Calculated properties

## PbO2 (space group Pnma, #62), Nb substitutional on Pb, dopant: Nb, 25%
HSE06 results
DOS within ~0.4 eV of EF: 0.086 states/eV per atom

## RuO2 (space group Pa-3, #205), Pt substitutional on Ru, 1 of 8 replaced
PBEsol results
DOS within ~0.4 eV of EF: 0.488 states/eV per atom